DFT results

formula & space group & theory & cell volume per atom [Å³ per atom] \\
\hline
Ag2Zn3 & I4/mmm, #139 & r2SCAN & 15 \\